Simulation summary

orthorhombic scandium cobalt silicide Sc2Co2Si in No. 71 was studied in DFT (r2SCAN), where its CIE L* equals 78, its color coordinate a* equals 0.00, its CIELAB b* equals 3 and its C* value in CIELAB color space equals 3.

orthorhombic Sc-Zr-Pd compound Sc5ZrPd6 in No. 71 was studied in DFT (r2SCAN), where its CIE L* equals 71, its color coordinate a* equals 9, its CIELAB b* equals 28 and its C* value in CIELAB color space equals 29.

tetragonal Ti-Fe-Co compound Ti2FeCo in No. 123 was studied in DFT (r2SCAN), where its CIE L* equals 77, its color coordinate a* equals 1, its CIELAB b* equals 0.00 and its C* value in CIELAB color space equals 1.

tetragonal Y-Pt-Sn compound YPtSn3 in No. 107 was studied in DFT (r2SCAN), where its CIE L* equals 83, its color coordinate a* equals -1, its CIELAB b* equals 3 and its C* value in CIELAB color space equals 3.

Within DFT (r2SCAN), orthorhombic Ac-Mg-Pt-Zn compound AcMgPtZn2 in No. 44 is found to have a CIE L* of 82, a color coordinate a* of 7, a CIELAB b* of 4 and a C* value in CIELAB color space of 8.

tetragonal La-Ni-Ga-Sn compound La2Ni4GaSn3 in No. 115 was studied in DFT (r2SCAN), where its CIE L* equals 72, its color coordinate a* equals 4, its CIELAB b* equals 3 and its C* value in CIELAB color space equals 5.

Within DFT (r2SCAN), tetragonal nickel gallium germanide Ni9Ga2Ge in No. 123 is found to have a CIE L* of 86, a color coordinate a* of -4, a CIELAB b* of 6 and a C* value in CIELAB color space of 7.

rhombohedral Ba-Au-In compound BaAu9In2 in No. 166 was studied in DFT (r2SCAN), where its CIE L* equals 80, its color coordinate a* equals -1, its CIELAB b* equals 2 and its C* value in CIELAB color space equals 2.

SrCuZn2 in R-3m was studied in DFT (r2SCAN), where its CIE L* equals 84, its color coordinate a* equals -3, its CIELAB b* equals 6 and its C* value in CIELAB color space equals 7.

Within DFT (r2SCAN), Zn11GaSn in C2/m is found to have a CIE L* of 95, a color coordinate a* of 0.00, a CIELAB b* of 0.00 and a C* value in CIELAB color space of 0.00.

Within DFT (r2SCAN), tetragonal La-Ag-Al compound LaAgAl5 in No. 123 is found to have a CIE L* of 84, a color coordinate a* of -3, a CIELAB b* of 0.00 and a C* value in CIELAB color space of 3.

Within r2SCAN+rVV10, tetragonal zirconium indium antimonide ZrInSb in No. 129 is found to have a CIE L* of 82, a color coordinate a* of 3, a CIELAB b* of 1 and a C* value in CIELAB color space of 3.

Within DFT (r2SCAN), orthorhombic titanium niobium germanide TiNb2Ge in No. 63 is found to have a CIE L* of 79, a color coordinate a* of 1, a CIELAB b* of 5 and a C* value in CIELAB color space of 5.

tetragonal nickel gallium telluride Ni6GaTe2 in No. 107 was studied in DFT (r2SCAN), where its CIE L* equals 83, its color coordinate a* equals -1, its CIELAB b* equals 12 and its C* value in CIELAB color space equals 12.

Within DFT (r2SCAN), hexagonal titanium ruthenium telluride Ti6RuTe2 in No. 189 is found to have a CIE L* of 78, a color coordinate a* of 3, a CIELAB b* of 0.00 and a C* value in CIELAB color space of 3.

Within DFT (r2SCAN), Sr2PtZnN in P21/m is found to have a CIE L* of 66, a color coordinate a* of -1, a CIELAB b* of 0.00 and a C* value in CIELAB color space of 1.

tetragonal erbium copper germanide ErCu2Ge2 in No. 139 was studied in DFT (r2SCAN), where its CIE L* equals 75, its color coordinate a* equals 4, its CIELAB b* equals 0.00 and its C* value in CIELAB color space equals 4.

Within DFT (r2SCAN), BaRh5P2 in Immm is found to have a CIE L* of 79, a color coordinate a* of 0.00, a CIELAB b* of 3 and a C* value in CIELAB color space of 3.

Within r2SCAN+rVV10, monoclinic barium tin bismuth arsenide Ba2SnBiAs in No. 11 is found to have a CIE L* of 68, a color coordinate a* of 2, a CIELAB b* of -4 and a C* value in CIELAB color space of 4.

Within DFT (r2SCAN), orthorhombic niobium technetium phosphide NbTcP in No. 62 is found to have a CIE L* of 79, a color coordinate a* of 1, a CIELAB b* of 0.00 and a C* value in CIELAB color space of 1.

tetragonal U-Fe-Al compound UFe4Al8 in No. 139 was studied in DFT (r2SCAN), where its CIE L* equals 78, its color coordinate a* equals 2, its CIELAB b* equals 3 and its C* value in CIELAB color space equals 4.

Within DFT (r2SCAN), tetragonal Ca-Zn-In compound Ca2ZnIn in No. 123 is found to have a CIE L* of 79, a color coordinate a* of 3, a CIELAB b* of -5 and a C* value in CIELAB color space of 6.

Within DFT (r2SCAN), rhombohedral lanthanum rhodium silicide LaRh3Si7 in No. 167 is found to have a CIE L* of 76, a color coordinate a* of -1, a CIELAB b* of -2 and a C* value in CIELAB color space of 3.

orthorhombic Zr-Rh-Ga compound Zr3RhGa3 in No. 63 was studied in DFT (r2SCAN), where its CIE L* equals 75, its color coordinate a* equals 2, its CIELAB b* equals 6 and its C* value in CIELAB color space equals 6.

Within DFT (r2SCAN), orthorhombic palladium copper germanide Pd6Cu5Ge in No. 71 is found to have a CIE L* of 82, a color coordinate a* of 1, a CIELAB b* of 8 and a C* value in CIELAB color space of 8.

Within DFT (r2SCAN), TmCoGa5 in P4/mmm is found to have a CIE L* of 78, a color coordinate a* of 1, a CIELAB b* of -8 and a C* value in CIELAB color space of 8.

Within DFT (r2SCAN), Cu4Ag3 in C2/m is found to have a CIE L* of 88, a color coordinate a* of 3, a CIELAB b* of 10 and a C* value in CIELAB color space of 10.

monoclinic Mg-Ag-In compound MgAg6In5 in No. 12 was studied in DFT (r2SCAN), where its CIE L* equals 93, its color coordinate a* equals -1, its CIELAB b* equals 1 and its C* value in CIELAB color space equals 1.

orthorhombic Y-Pd-Ga compound Y4Pd3Ga in No. 25 was studied in DFT (r2SCAN), where its CIE L* equals 78, its color coordinate a* equals -3, its CIELAB b* equals 9 and its C* value in CIELAB color space equals 10.

Within DFT (r2SCAN), rhombohedral Ba-Ir-In-Sn compound BaIrInSn in No. 160 is found to have a CIE L* of 76, a color coordinate a* of 3, a CIELAB b* of 15 and a C* value in CIELAB color space of 15.

Within r2SCAN+rVV10, orthorhombic Y5Sb4S in No. 71 is found to have a CIE L* of 67, a color coordinate a* of 0.00, a CIELAB b* of 0.00 and a C* value in CIELAB color space of 0.00.

tetragonal Hf-Ti-Zn compound HfTi3Zn2 in No. 99 was studied in DFT (r2SCAN), where its CIE L* equals 81, its color coordinate a* equals -4, its CIELAB b* equals 6 and its C* value in CIELAB color space equals 7.